Simulation summary

Bi3SbS6, two-dimensional (2D) nanosheet; DFT (LDA); average nearest-neighbor distance 2.692 Å; height difference Δz between the highest and lowest atoms 6.541 Å; a-axis lattice constant 3.920 Å; lattice constant b 6.807 Å; S-site bond distance averaged over the first neighbor shell 2.797 Å
W2MnFe [P4/mmm, no. 123]; DFT-PBE; density of states within about 0.2 eV of the Fermi energy 1.099 states/eV per atom; near-EF spin polarization 41.80 %; largest local magnetic moment (spin contribution) 1.837 Bohr magnetons
SnZrGe2 [P3m1, no. 156]; PET-OMAD-S (machine-learned potential); ΔHf -0.1 eV/atom
BaAg2SnS4 [I222, no. 23], -0.5% (001) biaxial strain; DFT-PBEsol; strain energy per atom 0.362 meV/atom; average in-plane normal stress (+ tensile, − compressive) -0.429 GPa
ordered Ge0.875Sn0.125 [P3m1, no. 156], +1.5% (0001) biaxial strain; SevenNet-l3i5 (machine-learned potential); minimum optical phonon frequency ω_min at the Γ point (imaginary modes negative) 40.07 cm-1
ordered Sn0.5Ge0.5Sb2Te4 [P2/m, no. 10]; revPBE; density of states within about 0.4 eV of the Fermi energy 0.452 states/eV per atom
TiVS4 [P-3m1, no. 164]; PBE+D3(BJ); density of states within about 0.2 eV of the Fermi energy 0.409 states/eV per atom; near-EF spin polarization 6.91 %; largest local magnetic moment (spin contribution) 0.640 Bohr magnetons
Sb2Se3 [P21/m, no. 11]; PET-MAD-S 1.6 (machine-learned potential) (remark: doubtful: it relaxed to a cell whose proportions differ from the given one's by over 8%); ΔHf -0.3 eV/atom [measured: Sb2Se3 (orthorhombic, Pnma): formation enthalpy = -127 kJ/mol]
AlB4N5 [R3m, no. 160]; DFT-PBEsol; hole effective mass (harmonic mean over directions) 0.977 m_0
Ru11Mo [Pmm2, no. 25]; MS2; calculated E_gap 0.0 eV
GeSe2 [P-3m1, no. 164]; PBE+D3(BJ) (remark: without LO-TO splitting); ω_max(Γ) 275 cm-1
Zn2HfSnO6 [R3], -1.2% biaxial strain in the (11-20) plane; SevenNet-0 (machine-learned potential); strain energy per atom 2.775 meV/atom; average in-plane normal stress (+ tensile, − compressive) -3.172 GPa
SrPbTi2O6 [P4/mmm]; DFT-PBE; V/N 12 Å3/atom
Ag5In4Sn [Cm]; PET-OMat-S (machine-learned potential) (remark: doubtful: it relaxed to a cell whose proportions differ from the given one's by over 8%); G_VRH 6.96 GPa; Hill Young's modulus EH 20.00 GPa; isotropic Poisson ratio (VRH) 0.436; longitudinal wave velocity of the polycrystalline aggregate 2.727 km s⁻¹; aggregate shear-wave velocity VS 0.916 km s⁻¹; Debye temperature from elastic constants 110.1 K
MnFe3 [P4/mmm, no. 123], (110) biaxial strain, ε∥ = +2%, ε⊥ = 0; rSCAN; net spin moment 2.8 μ_B/atom
Ba2RuTaO6 [P4/mmm, no. 123]; HSE03; largest local magnetic moment (spin contribution) 0.822 Bohr magnetons